DFT results

At the r²SCAN level, Ga2 Pd5 Sc1 (I4/mmm, no. 139) shows a volume per atom of 15.1 A^3/atom.